First-principles data

compound; space group; case; theory; remark; A(¹¹⁵In) principal value (smallest in magnitude) [MHz]; indium-115 hyperfine tensor eigenvalue with the second-largest absolute value [MHz]; A(¹¹⁵In) principal value (largest in magnitude) [MHz]
bixbyite indium oxide; -; Mg_{In} center, charge 0, spin 1/2, on the In site with 6 O at a mean 2.19 Å, about C2 symmetry, nucleus: In with 6 O at 2.17 to 2.23 Å, 2.23 Å from the atom with the most spin, mean of 2 alike; HSE; "a lower, rearranged state exists; the isotropic part lacks core polarization"; -60.4; -60.9; -65.3
IGZO (InGaZnO₄); P2/m; nearest-neighbor Sn_{In}–Zn_{Ga} pair, Ga and Zn ordered in rows, charge +1, spin 1/2, on the In site with 6 O at a mean 2.19 Å, about Cs symmetry, nucleus: In with 6 O at 2.15 to 2.25 Å, 3.14 Å from the atom with the most spin; HSE; the isotropic part lacks core polarization; -12.9; -13.0; -14.2